According to r²SCAN, tetragonal SrScPt (space group No. 129) has a volume per atom of 27 Å3/atom.

According to r²SCAN, orthorhombic Y2HfO5 (space group No. 63) has a volume per atom of 16 Å3/atom.

At the r²SCAN level, hexagonal CoTe (space group No. 194) shows a volume per atom of 19 Å3/atom.

According to r2SCAN+rVV10, monoclinic Cu2InS3 (space group No. 9) has a volume per atom of 20 Å3/atom.

At the r²SCAN level, Y5N (space group R-3m) shows a volume per atom of 27 Å3/atom.

According to revTPSS, tetragonal Pd5CuIn2 (space group No. 123) has a volume per atom of 15 Å3/atom.

According to r2SCAN+rVV10, orthorhombic Cs2Ce2Te5 (space group No. 64) has a volume per atom of 38 Å3/atom.

According to vdW-DF-cx, Ca7Sb3O2 (space group I4/mmm) has a volume per atom of 24 Å3/atom.